{"formula": "tetragonal ordered Ba₀.₇₅Ca₀.₂₅Zn", "sg": "No. 123", "xc": "r²SCAN", "density of states at the Fermi level [per eV per atom]": 0.77}
{"formula": "orthorhombic Zn₂IrMgLa", "sg": "No. 44", "xc": "r²SCAN", "density of states at the Fermi level [per eV per atom]": 0.43}